Calculated properties

According to HSE06 hybrid DFT, Ga on As's site next to O on As's site in zinc-blende GaAs [F-43m] (charge 0, spin 1/2, about C1 symmetry, nucleus: As with 4 Ga at 2.46 to 2.52 Å, 3.77 Å from the atom with the most spin) (remark: the isotropic part lacks core polarization; in a test radical the isotropic part was over 25% off the all-electron value) has an isotropic ⁷⁵As hyperfine coupling a of 71.4 MHz and an axial ⁷⁵As hyperfine coupling b (A∥ = a + 2b) of 27.1 MHz.